compound  space group  functional  elastic shear modulus [GPa]  Young's modulus of elasticity [GPa]
Ta₃C₂  P6₃/mmc, hexagonal  r²SCAN  176  439
Gd₂Pt₂Zn  Cmmm, orthorhombic  r²SCAN  25  68
CaMgAl₄  P6₃mc, hexagonal  r²SCAN  25  66
MnP9F2  P-3m1  r2SCAN+rVV10  28  67